{"formula": "β-Si3N4(0001) with 6.0 NH2 and 6.0 NH per nm²", "case": "band of the antisymmetric N-H stretch of weakly hydrogen-bonded NH2 bonded to Si (5 modes per cell) at the reacting site before the step N-H* + Hf(NMe2)4 → N-Hf(NMe2)3* + HNMe2, 1.5 nm² cell", "xc": "GGA-PBEsol", "d_avg of the bonds involved in the stretching mode [Å]": 1.023}
{"formula": "m-HfO₂", "case": "N_O, in its lowest form at each charge", "xc": "HSE", "remark": "the supercell may bias an open shell's anisotropy; not checked against measurements", "lowest of the three principal elastic dipole components, charge +4, Fermi level pinned to the VBM (positive = lattice dilation) [eV]": 2.7, "elastic dipole tensor, middle principal component, q = +4, EF at VBM, positive if the defect expands the lattice [eV]": 13.3, "largest principal elastic dipole component, q = +4, Fermi level referenced to and set at the VBM (positive sign for lattice dilation) [eV]": 19.3}
{"formula": "one H atom captured in an O vacancy in a-InGaZnO_x (In:Ga:Zn = 3:2:1)", "case": "charge +1, with H bonded to In at 1.85 Å, In at 2.12 Å, and 2.67 Å from the nearest O", "xc": "r²SCAN", "remark": "a learned potential made the glass; this method's wavenumbers just missed their lab check", "highest harmonic vibrational frequency of H [cm^-1]": 1423, "Bader atomic charge of H [e]": -0.46}
{"formula": "cyclo[CH₂CH₂CH₂CH₂CH₂CH₂CHCH] surface species on rhodium (111)", "xc": "r2SCAN+rVV10//rev-vdW-DF2", "remark": "the same calculation in rev-vdW-DF2 missed its lab check; the slab's lower magnetic state isn't used", "Ead (negative = bound) [eV]": -2.05, "energy of formation from CH₄(g) and H₂(g) [eV]": 5.68}
{"formula": "tetragonal Ag₂SrSi₂", "sg": "I4/mmm", "xc": "r²SCAN", "remark": "not checked against measurements", "G/A (ballistic) across (001) [×10¹⁵ S/m²]": 0.541, "G/A (ballistic) across (100) [×10¹⁵ S/m²]": 0.452, "G/A (ballistic) across (110) [×10¹⁵ S/m²]": 0.451, "G/A (ballistic) across (101) [×10¹⁵ S/m²]": 0.468, "G/A (ballistic) across (111) [×10¹⁵ S/m²]": 0.456, "direction-averaged specific Sharvin conductance [×10¹⁵ S/m²]": 0.486}
{"formula": "bare Ru(0001) versus methylated amorphous SiO2 (a model of SiOCH), with 2.8 Si-CH3 and 1.4 OH per nm²", "case": "initial uptake of (1-ethyl-1,4-cyclohexadiene)(ethylbenzene)ruthenium after the inhibitor 3-hexyne (100 Pa; a full layer wherever it stays), precursor at 10 Pa", "xc": "transition-state theory on optB88-vdW//r2SCAN+rVV10 (no better than guessing on published processes)", "remark": "r2SCAN+rVV10 missed its lab check on sticking probabilities; first steps on ideal surfaces, not a film's selectivity; one patch of a glass that a learned potential made; the limits are for a further step that takes 1 s or no time; the slab may have a lower form; this approach missed its lab check on selectivity; uptake on Ru(0001) is rough; uptake on SiOCH may be too low", "lower estimate of log10 of the relative uptake rate, Ru(0001) vs. SiOCH, at T = 150 °C": -80.0, "lower estimate of log10 of the relative uptake rate, Ru(0001) vs. SiOCH, at T = 250 °C": -64.3, "lower estimate of log10 of the relative uptake rate, Ru(0001) vs. SiOCH, at T = 350 °C": -53.6, "upper bound on log10 of the uptake-rate ratio, Ru(0001) to SiOCH, at 150 °C": -78.0, "upper bound on log10 of the uptake-rate ratio, Ru(0001) to SiOCH, at 250 °C": -60.1, "upper bound on log10 of the uptake-rate ratio, Ru(0001) to SiOCH, at 350 °C": -48.8}
{"formula": "InGaZnO₄ in the amorphous phase", "case": "O atom (bonded to 2 Ga and 1 Zn; 2.94 Å from the defect) at an O vacancy (charge 0; the missing O was bonded to 2 Ga and 1 Zn; nearest metals Ga at 1.6 Å, Zn at 1.6 Å, Ga at 1.7 Å, Zn at 3.1 Å and In at 3.3 Å)", "xc": "HSE06 on r2SCAN geometries", "remark": "such values missed their lab check; a learned potential made the glass", "¹⁷O quadrupole coupling constant (C_Q) [MHz]": 5.47}
{"formula": "gas-phase reaction InH2F → InH + HF", "xc": "ωB97M(2)//PBE0-D3(BJ)", "remark": "not checked against measurements", "Δ‡H at 298 K (one step) [kJ mol⁻¹]": 182.3}
{"formula": "clean NiAl(110) surface", "case": "W atom (in Cl4W; bonded to 4 Cl, and to Ni and Al of the surface) of reacted WCl6 (split into Cl4W (on Al and Ni) and 2 × Cl (on Al and Ni)), coverage 1.08 per nm²", "xc": "r2SCAN ΔSCF on r2SCAN+rVV10 geometries", "remark": "its lab check passed, but had no case like this; its calibration, in a metal, may not carry over; other products may be lower; less sure for a transition metal in a compound", "binding energy Eb of the tungsten 4f7/2 level with respect to the Fermi energy after calibration to one experimental line [eV]": 31.88}
{"formula": "gaseous MoCl(CO)", "case": "name: carbonylchloromolybdenum", "xc": "ωB97M-V without VV10//ωB97X-D3(BJ)", "permanent dipole moment (PDM) [D]": 3.42}
{"formula": "Si(100)-(2×1), with one H on each dimer atom versus methylated amorphous SiO2 (a model of SiOCH), with 2.8 Si-CH3 and 1.4 OH per nm²", "case": "initial uptake of Si2Cl6 after the inhibitor (dimethylamino)trimethylsilane (100 Pa; a layer with a one-molecule gap in each cell wherever it stays, which leaves SiOCH with none), precursor at 10 Pa", "xc": "transition-state theory on rev-vdW-DF2//r2SCAN+rVV10 (no better than guessing on published processes)", "remark": "this method missed its lab check on sticking probabilities; first steps on ideal surfaces, not a film's selectivity; one patch of a glass that a learned potential made; the limits are for a further step that takes 1 s or no time; the slab may have a lower form; this approach missed its lab check on selectivity", "lower limit on log10 of the uptake rate on H-terminated Si normalized to that on SiOCH at 250 °C": -7.6, "lower limit on log10 of the uptake rate on H-terminated Si normalized to that on SiOCH at 400 °C": -5.6, "lower limit on log10 of the uptake rate on H-terminated Si normalized to that on SiOCH at 550 °C": -4.4, "upper-bound log10 relative uptake rate on H-passivated Si with respect to SiOCH at 250 °C": -4.5, "upper-bound log10 relative uptake rate on H-passivated Si with respect to SiOCH at 400 °C": -3.2, "upper-bound log10 relative uptake rate on H-passivated Si with respect to SiOCH at 550 °C": -2.4}
{"formula": "dissociative electron ionisation of isolated CF₃CO (products: CF₃, CO⁺, 2 e⁻)", "case": "parent molecule: trifluoroacetyl radical", "xc": "ωB97M-V//ωB97X-D3(BJ)", "remark": "not checked against measurements", "thermodynamic threshold energy at 0 K [eV]": 14.49}
{"formula": "vacancy-compensated Gd-doped Pca2₁ Hf₀.₅Zr₀.₅O₂, Gd on 6.25% of cation sites and vacancies on 1.56% of O sites", "case": "(001) film at -2% biaxial strain, one quasi-random Hf15Zr15Gd2O63 cell, uniform polarization reversal through the tetragonal structure", "xc": "GGA-PBEsol", "remark": "the same calculation in r2SCAN+rVV10 missed its lab check; real films switch at far lower fields", "intrinsic coercive field from max. dE/dP along the path, forward switching [MV/cm]": 10.0, "backward-switching intrinsic Ec, from the steepest gradient of the energy–polarization path [MV/cm]": 6.1}
{"formula": "Si₃Ge in the P-4m2 structure with 12.5% Al occupancy of the Ge sublattice (1.5×10²¹ cm⁻³)", "case": "ordered alloy, periodic array of neutral dopants, at the undoped r2SCAN lattice, no spin-orbit coupling", "xc": "TASK on r2SCAN geometries", "remark": "not checked against measurements", "depth of the Fermi level below the VBM (pristine host, same hole density, compensating jellium) [eV]": 0.478}
{"formula": "RuCp2 adsorbed on fluorinated monoclinic ZrO2(-111), with 18.0 F per nm²", "case": "coverage 0.75 per nm², intact", "xc": "HSE06-D3//r2SCAN+rVV10", "remark": "not checked against measurements; the surface is metastable, as it has a lower form; a bond of the surface opens", "energy of adsorption, negative when adsorption is favorable [eV]": -0.91}
{"formula": "La-doped HfO2/SiO2 on Si(001)", "case": "Si atom (bonded to 2 O at 1.63 to 1.65 Å and 2 Si at 2.33 to 2.44 Å; 0.4 Å into the Si from the Si/SiO2 interface at the channel's lower face) in a stack", "xc": "HSE06 ΔSCF", "remark": "atoms' shifts narrowly missed their lab check; one small model of the interface; the frozen core made Si's shifts 12% too large in test molecules", "Si 2p chemical shift from the average binding energy in the bulk-like region of the elemental Si [eV]": 1.81}